LaSi2TaO8 (I-4, #82), Si_i^{0} defect, 24-site supercell, all Δμ = 0 relative to the elemental phases by vdW-DF-C09 (remark: doubtful: it includes the strain energy of another functional's geometry) => defect formation energy 4.70 eV
ordered Sr0.5Ca0.5IrSi (P4mm, #99), V_Sr^{0} defect, 24-site supercell, all Δμ = 0 relative to the elemental phases by HSE06 (remark: doubtful: it includes the strain energy of another functional's geometry) => defect formation energy 2.44 eV
InGa3N4 (P-4m2), neutral In vacancy, 32-atom cell, from the pure elements by r2SCAN+D3(BJ) => defect formation energy 5.97 eV
Zn3InAlSe6 (R3, #146), V_Zn^{0} defect, 33-site supercell, all Δμ = 0 relative to the elemental phases by PBEsol => defect formation energy 2.20 eV
ordered GaSe0.375S0.625 (P3m1, #156), V_S^{0} defect (site 3 of 5), 48-site supercell, all Δμ = 0 relative to the elemental phases by rVV10 => defect formation energy 3.08 eV
MgFeAlO4 (Imma, #74), Al_Mg^{0} defect, 28-site supercell, all Δμ = 0 relative to the elemental phases by PBEsol => defect formation energy -1.24 eV
Hf6FeGe2 (P31m, #157), Hf_i^{0} defect, 27-site supercell, all Δμ = 0 relative to the elemental phases by PET-MAD-S 1.6 (machine-learned potential) => defect formation energy 3.83 eV
MgMnCo3O8 (C2), neutral Mn interstitial, 26-atom cell, from the pure elements by N12 (remark: doubtful: it includes the strain energy of another functional's geometry) => defect formation energy -1.44 eV
Nb4Mo5 (P-3m1, #164), V_Mo^{0} defect (next to 8 Nb), Nb-rich limit, 36-atom supercell by PET-OMAD-S (machine-learned potential) => defect formation energy 2.56 eV
rock-salt ScP (Fm-3m, #225), V_Sc^{0} defect, P-rich limit, 32-atom supercell by HSE06 (remark: doubtful: it includes the strain energy of another functional's geometry) => defect formation energy 3.87 eV
SnSi9 (I-4), neutral Sn vacancy, 40-atom cell, Sn-rich by PBEsol (remark: doubtful) => defect formation energy 3.64 eV
In5Ga3Te8 (I4/mmm), neutral In vacancy (site 1 of 2), 32-atom cell, from the pure elements by PBEsol => defect formation energy 0.56 eV
Au3Cu7Ga4 (P-1, #2), V_Ga^{0} defect (next to 3 Au and 7 Cu), 28-site supercell, all Δμ = 0 relative to the elemental phases by r2SCAN => defect formation energy 0.99 eV
Zr8Ga4CN3 (P-3m1, #164), V_Zr^{0} defect (site 4 of 4), 48-site supercell, all Δμ = 0 relative to the elemental phases by PBEsol => defect formation energy 3.91 eV
Zr3Ta5C8 (C2/m), neutral C vacancy (site 3 of 4), 48-atom cell, from the pure elements by PET-MAD-S 1.6 (machine-learned potential) => defect formation energy 0.99 eV
V6MoFe (Pm-3, #200), neutral vanadium antisite on the molybdenum site, 32-site supercell, all Δμ = 0 relative to the elemental phases by HSE06 (remark: doubtful: it includes the strain energy of another functional's geometry) => defect formation energy -0.24 eV
TaMnNi14 (P4/mmm), neutral N interstitial, 32-atom cell, from the pure elements by r2SCAN (remark: doubtful: it includes the strain energy of another functional's geometry) => defect formation energy 0.80 eV
Y4Rh3Pt (P4/mmm, #123), V_Rh^{0} defect (site 3 of 3), 32-site supercell, all Δμ = 0 relative to the elemental phases by r2SCAN => defect formation energy 1.53 eV
ordered In0.625Ga0.375Te0.125Se0.875 (Pm, #6), Ga_Se^{0} defect (site 4 of 7), 32-site supercell, all Δμ = 0 relative to the elemental phases by r2SCAN+D3(BJ) => defect formation energy 3.33 eV
BaPtAl6 (P4/mmm, #123), V_Al^{0} defect (9-fold site), 32-site supercell, all Δμ = 0 relative to the elemental phases by HSE06 (remark: doubtful: it includes the strain energy of another functional's geometry) => defect formation energy 2.23 eV
ordered CaSn0.5Ge0.5Se2 (P2/m, #10), V_Sn^{0} defect, 32-site supercell, all Δμ = 0 relative to the elemental phases by r2SCAN => defect formation energy 1.11 eV
CaLa2Cu2Al7 (C2/m, #12), Ca_La^{0} defect, 36-site supercell, all Δμ = 0 relative to the elemental phases by r2SCAN+rVV10 => defect formation energy 0.55 eV
Ba3GaO5 (I4/mcm, #140), V_Ga^{0} defect, 36-site supercell, all Δμ = 0 relative to the elemental phases by r2SCAN => defect formation energy 5.96 eV
Ti2PdSi2 (C2/m, #12), V_Ti^{0} defect (site 1 of 2), 30-site supercell, all Δμ = 0 relative to the elemental phases by AM05 (remark: doubtful: it includes the strain energy of another functional's geometry) => defect formation energy 2.96 eV